crystal & case & method & remark & result \\
\hline
amorphous In-Ga mixed oxide with a molar In-to-Ga ratio of 2:1 & O atom (bonded to 3 In and 1 Ga at 1.89 to 2.44 Å), quenched sample no. 6, free of defects & r2SCAN & such values missed their lab check; a learned potential made the glass & NQCC C_Q for ¹⁷O -2.75 MHz; quadrupolar asymmetry parameter η_Q 0.88 \\
amorphous In-Ga oxide (In:Ga = 1:5) & O atom (bonded to 3 In and 1 Ga; 2.79 Å from the defect) at an O vacancy holding two H (charge 0; as two H on metals; the missing O was bonded to 1 In and 2 Ga; nearest metals Ga at 2.0 Å, In at 2.0 Å, Ga at 2.4 Å, Ga at 3.0 Å and Ga at 3.2 Å) & LAK on r2SCAN geometries & such values missed their lab check; a learned potential made the glass & NQCC C_Q for ¹⁷O 3.16 MHz \\
amorphous In-Zn mixed oxide with a molar In-to-Zn ratio of 2:1 & O atom (bonded to 2 In and 2 Zn; 3.96 Å from the defect) at an O vacancy (charge +2; the missing O was bonded to 3 In and 1 Zn; nearest metals In at 2.3 Å, Zn at 2.4 Å, In at 2.7 Å, In at 2.8 Å and In at 3.0 Å) & r2SCAN & such values missed their lab check; a learned potential made the glass; includes a lasting rearrangement of the glass & NQCC C_Q for ¹⁷O -3.97 MHz; quadrupolar asymmetry parameter η_Q 0.25 \\
amorphous In-Ga-Zn-O (In:Ga:Zn = 3:2:1) & O atom (bonded to 1 In, 1 Ga and 1 Zn at 1.79 to 2.06 Å), quenched sample no. 6, free of defects & r2SCAN & such values missed their lab check; a learned potential made the glass; the sign means little, as η is near 1 & NQCC C_Q for ¹⁷O -3.49 MHz; quadrupolar asymmetry parameter η_Q 0.91 \\
amorphous In-Ga-Zn-O (In:Ga:Zn = 10:1:1) & O atom (bonded to 3 In at 2.01 to 2.11 Å), quenched sample no. 7, free of defects & HSE06 on r2SCAN geometries & such values missed their lab check; a learned potential made the glass & NQCC C_Q for ¹⁷O -2.27 MHz \\
amorphous InGaZnO4 (a-InGaZnO4) & O atom (bonded to 1 In, 1 Ga and 2 Zn; to 1 Ga and 3 Zn without the defect; 2.51 Å from the defect) at interstitial H (charge -1; as H on metal; nearest metals Ga at 1.7 Å, Zn at 1.7 Å, Zn at 2.7 Å, Ga at 3.3 Å and Ga at 3.3 Å) & LAK on r2SCAN geometries & such values missed their lab check; a learned potential made the glass; usually not the lowest form at this charge; includes a lasting rearrangement of the glass & NQCC C_Q for ¹⁷O -1.79 MHz \\
amorphous In-Ga-Zn-O (In:Ga:Zn = 1:4:1) & O atom (bonded to 3 Ga; 2.86 Å from the defect) at interstitial H (charge -1; as H on metal; nearest metals Ga at 1.6 Å, Zn at 1.8 Å, Ga at 2.8 Å, Ga at 2.9 Å and Ga at 3.0 Å) & r2SCAN & such values missed their lab check; a learned potential made the glass; usually not the lowest form at this charge & NQCC C_Q for ¹⁷O 5.58 MHz; quadrupolar asymmetry parameter η_Q 0.29 \\
amorphous Ga-Zn mixed oxide with a molar Ga-to-Zn ratio of 2:1 & O atom (bonded to 2 Ga and 1 Zn; 2.58 Å from the defect) at an O vacancy holding two H (charge 0; as two H on metals; the missing O was bonded to 3 Ga; nearest metals Ga at 1.8 Å, Ga at 2.1 Å, Ga at 2.2 Å, Zn at 3.4 Å and Ga at 3.5 Å) & HSE06 on r2SCAN geometries & such values missed their lab check; a learned potential made the glass & NQCC C_Q for ¹⁷O 5.49 MHz \\